First-principles data

Within r2SCAN+D4, ZnCdO2 in P4/mmm (+2.4% uniaxial strain along [001]) is found to have an average DOS within approximately ±0.2 eV of the Fermi level of 0.046 states/eV per atom, a strain energy of 2.872 meV per atom and a uniaxial stress σ (positive in tension) of 3.447 GPa.
intermetallic CaYTiPt2 in I-4m2 was studied in DFT (r2SCAN), where its average DOS within approximately ±0.2 eV of the Fermi level equals 0.796 states/eV per atom, its direction-averaged Drude plasma frequency equals 2.834 eV, its intraband plasma frequency ωp (E ∥ ab) equals 2.790 eV, its intraband plasma frequency ωp (E ∥ c) equals 2.920 eV, its orientationally averaged ρλ figure of merit equals 18.19 10⁻¹⁶ Ω m² and its ρλ perpendicular to the c-axis equals 19.02 10⁻¹⁶ Ω m².
α-elemental tin (+1% biaxial strain in the (110) plane) was studied in DFT (r2SCAN), where its average DOS within approximately ±0.2 eV of the Fermi level equals 0.038 states/eV per atom, its strain energy equals 1.967 meV per atom and its avg. in-plane stress (+ = tension) equals 0.851 GPa.
Within HSE06+D3(BJ), HfSnSe2Te2 in P-3m1 is found to have an average DOS within approximately ±0.2 eV of the Fermi level of 0.127 states/eV per atom, a Voigt–Reuss–Hill shear modulus of 25.39 GPa, a VRH Young's modulus of 62.75 GPa, an elastic stiffness constant C11 of 99.32 GPa, an elastic stiffness constant C12 of 24.34 GPa and an elastic stiffness constant C13 of 18.53 GPa.
MgLuPt2Al2 in P-3m1 was studied in DFT (LDA), where its average DOS within approximately ±0.2 eV of the Fermi level equals 0.443 states/eV per atom.
MgYCu2 in Fm-3m was studied in DFT (PBEsol), where its average DOS within approximately ±0.2 eV of the Fermi level equals 0.802 states/eV per atom, its average electron speed at the Fermi level equals 4.599 10⁵ m/s, its Voigt–Reuss–Hill shear modulus equals 24.94 GPa, its VRH Young's modulus equals 67.59 GPa, its elastic stiffness constant C11 equals 110.5 GPa and its elastic stiffness constant C12 equals 61.45 GPa.
Within r2SCAN+D3(BJ), 1T-vanadium(IV) telluride (-4.5% biaxial strain in the (0001) plane, other dimensions held) is found to have an average DOS within approximately ±0.2 eV of the Fermi level of 0.629 states/eV per atom, an average electron speed at the Fermi level of 2.547 10⁵ m/s, a spin polarization near the Fermi level of 68.87 %, a largest atomic spin magnetic moment of 1.506 Bohr magnetons, a strain energy of 40.51 meV per atom and an avg. in-plane stress (+ = tension) of -6.179 GPa.
intermetallic Ba2CuAl in R3m was studied in DFT (LDA), where its average DOS within approximately ±0.2 eV of the Fermi level equals 0.908 states/eV per atom and its average electron speed at the Fermi level equals 3.131 10⁵ m/s.
Within hybrid DFT (HSE06), Nb2BC in Amm2 (on the lattice of V2BC) is found to have an average DOS within approximately ±0.2 eV of the Fermi level of 0.244 states/eV per atom and an average electron speed at the Fermi level of 9.133 10⁵ m/s.
Within PBEsol+SOC, intermetallic HfPdIn2 in P4/mmm is found to have an average DOS within approximately ±0.2 eV of the Fermi level of 0.388 states/eV per atom and an average electron speed at the Fermi level of 6.032 10⁵ m/s.
Within DFT (r2SCAN), ScZr3O in Pm-3m is found to have an average DOS within approximately ±0.2 eV of the Fermi level of 0.976 states/eV per atom, a direction-averaged Drude plasma frequency of 4.171 eV and an orientationally averaged ρλ figure of merit of 10.25 10⁻¹⁶ Ω m².
Cu3Ag3Al2 in P-62m (on the lattice of Au3Ag3Al2) was studied in BEEF-vdW, where its average DOS within approximately ±0.2 eV of the Fermi level equals 0.263 states/eV per atom.
Within WC, YCo2B2 in I4/mmm is found to have an average DOS within approximately ±0.2 eV of the Fermi level of 0.332 states/eV per atom.
intermetallic Mg6IrPd2 in P-3m1 was studied in WC, where its average DOS within approximately ±0.2 eV of the Fermi level equals 0.367 states/eV per atom.
intermetallic Ca2Al2In in Immm (on the lattice of Ca2Zn2In) was studied in r2SCAN+SOC, where its average DOS within approximately ±0.2 eV of the Fermi level equals 0.578 states/eV per atom.
intermetallic BaCu2Al in P6_3/mmc was studied in LDA (VWN), where its average DOS within approximately ±0.2 eV of the Fermi level equals 0.567 states/eV per atom.
Within HSE06+D3(BJ), Zr3SeTe5 in P3m1 (+1.6% biaxial strain in the (0001) plane) is found to have an average DOS within approximately ±0.2 eV of the Fermi level of 0.168 states/eV per atom, a strain energy of 4.579 meV per atom and an avg. in-plane stress (+ = tension) of 1.636 GPa.
Within DFT (PBEsol), intermetallic HfTaZn in Fmmm is found to have an average DOS within approximately ±0.2 eV of the Fermi level of 0.817 states/eV per atom, a Voigt–Reuss–Hill shear modulus of 65.81 GPa, a VRH Young's modulus of 172.9 GPa, a direction-averaged Drude plasma frequency of 3.642 eV, an orientationally averaged ρλ figure of merit of 13.66 10⁻¹⁶ Ω m² and a Poisson's ratio νH in the Hill approximation of 0.314.
intermetallic AgScZr2 in Pmm2 was studied in DFT (LDA), where its average DOS within approximately ±0.2 eV of the Fermi level equals 1.030 states/eV per atom and its average electron speed at the Fermi level equals 2.531 10⁵ m/s.
Within SG4, In3Se2S2 in C2/m is found to have an average DOS within approximately ±0.2 eV of the Fermi level of 0.195 states/eV per atom.
Within optB88-vdW, intermetallic VTaNbIr in F-43m is found to have an average DOS within approximately ±0.2 eV of the Fermi level of 0.604 states/eV per atom.
Ag2Zn in I4/mmm (-1.2% biaxial strain in the (100) plane) was studied in DFT (r2SCAN), where its average DOS within approximately ±0.2 eV of the Fermi level equals 0.269 states/eV per atom, its average electron speed at the Fermi level equals 11.95 10⁵ m/s and its avg. in-plane stress (+ = tension) equals -0.984 GPa.
TaNbSSe3 in P3m1 was studied in DFT (LDA), where its average DOS within approximately ±0.2 eV of the Fermi level equals 0.887 states/eV per atom.
Within hybrid DFT (HSE06), BaIn4Ge2Si in P4/mmm is found to have an average DOS within approximately ±0.2 eV of the Fermi level of 0.347 states/eV per atom.